DFT results

- Y3In2Al2GaN8 (Cm), -2.4% uniaxial strain along [100]: DFT (PBEsol) volume per atom 12 Å³/atom
- WReSe2Te2 (P-6m2): DFT (PBE) magnetic moment 0.0 μB per atom
- ReCu2Cl6 (R-3): rVV10 (remark: not the ground state) volume per atom 22 Å³/atom
- Zn2SeTe (R3m), ε_[0001] = -1%, uniaxial: CHGNet 0.3.0 (machine-learned potential) strain-induced change in total energy 0.307 meV atom⁻¹, uniaxial normal stress (compression negative) -0.343 GPa
- MnCoSn2 (P2/m): DFT (PBEsol) mean distance between the manganese site and the 10 closest atoms 2.636 angstrom
- TaNbCSi (R3m): LAK density of states within about 0.2 eV of the Fermi energy 0.627 states/eV per atom, mean Fermi velocity ⟨vF⟩ 5.138 10⁵ m/s
- FeCoPt (Imm2): WC magnetic moment 1.6 μB per atom
- HfTaTi2Si4 (Pmm2): DFT (PBE) d_max from Ti to its first coordination shell 2.972 angstrom
- Sc3BBi (Pm-3m): DFT (PBEsol) Poisson's ratio (Voigt–Reuss–Hill average) 0.189, polycrystalline longitudinal sound velocity 5.402 km s⁻¹, transverse sound velocity vt of the polycrystalline aggregate 3.345 km s⁻¹, Debye characteristic temperature from elastic data 405.6 K
- HfTiO4 (P-4m2): PBE0 theoretical band gap 4.6 eV; vs experiment: HfTiO4 (orthorhombic, Pbcn): optical gap 3.42 eV (film, annealed, indirect allowed transition, XPS Hf:Ti 0.38:0.62, optical absorption)
- Ti3Co3Ge2Si (P-6): MACE-MPA-0 (machine-learned potential) second-order elastic constant C44 106.7 GPa, Poisson's ratio (Voigt–Reuss–Hill average) 0.324, polycrystalline longitudinal sound velocity 6.412 km s⁻¹, transverse sound velocity vt of the polycrystalline aggregate 3.269 km s⁻¹, Debye characteristic temperature from elastic data 457.6 K
- GeSi2O6 (C2), ε_[100] = +0.8%, uniaxial: DFT (PBEsol) theoretical band gap 4.7 eV
- NiAs-type TiS: DFT (PBE) density of states within about 0.2 eV of the Fermi energy 0.621 states/eV per atom
- NbWMo2Se8 (Imm2), under biaxial strain of +0.75% in the (010) plane: PBE+D3(BJ) volume per atom 20 Å³/atom
- Sb2SSeI2, free-standing 2D crystal, isotropic in-plane strain of -3%: PBEsol+D3(BJ) valence band maximum below the vacuum level 5.8 eV
- Rh3Al4 (Cm): DFT (r2SCAN) (remark: doubtful: it includes the strain energy of another functional's geometry) formation enthalpy -0.8 eV atom⁻¹
- PdCoGeSi (P4mm): AM05 density of states within about 0.2 eV of the Fermi energy 0.542 states/eV per atom, mean Fermi velocity ⟨vF⟩ 3.294 10⁵ m/s, maximum site-projected spin moment 0.101 μ_B
- rutile MgF2, under biaxial strain of +1.6% in the (001) plane: DFT (PBE) strain-induced change in total energy 2.458 meV atom⁻¹, mean in-plane stress (negative in compression) 2.637 GPa
- B6N5As (Cm), pressurized to 12 GPa: HSE06@PBE theoretical min. direct gap 2.162 eV
- BiPO4 (Cmcm), pressurized to 6 GPa: HSE06@PBE theoretical band gap 5.1 eV; vs experiment: BiPO4 (phase not stated) at ambient pressure: band gap 3.7 eV
- CoRhAl (Pmmm): DFT (PBEsol) theoretical band gap 0.0 eV
- In2TeSe, sheet, +1% biaxial strain in its plane: HSE06@PBE theoretical min. direct gap 1.697 eV
- GeC2O6 (C222): PW91 (remark: doubtful: it includes the strain energy of another functional's geometry) formation enthalpy -0.9 eV atom⁻¹
- SnTeO4 (Cmmm), pressurized to 5 GPa: GW (G0W0 from PBE) theoretical min. direct gap 2.700 eV